DFT results

Q: What does r²SCAN give for interstitial N at the coincidence interface of Al3Sc(111) with N-terminated wurtzite AlN(000-1) (area per solute 1.16 nm², supercell with 4:13 surface cells, rotation angle 13.9°, in-plane strains in AlN of 3.2% and 3.2%) (remark: not checked against measurements; an idealized interface, with no sites tried inside the AlN)?
A: The lowest segregation energy relative to an interstitial site in bulk Al3Sc (negative = favored) is -1.56 eV.